When delafossite AgScO2 (space group R-3m) is calculated with r2SCAN, the effective hole mass mh* along the direction of largest mass is 1.30 m₀, the splitting between the top two valence bands at the VBM is 1.11 eV, the smallest splitting between the lowest and next conduction bands near the conduction band minimum is 2.04 eV, the minimum energy spacing between the highest and second-highest valence bands near the band edge is 1.01 eV, the average effective mass of the heavier carrier is 0.94 m₀ and the ⟨m*⟩(heavier carrier)/⟨m*⟩(lighter carrier) is 1.50.